First-principles data

Task: estimate the DFT-HSE06 result for Sr2CaIn4O9 (space group R32) (remark: doubtful: the cell and its end members may not have kept one structure).
Answer: ΔE_mix vs. R32 Sr3In4O9 and R32 Ca3In4O9 10.06 meV/atom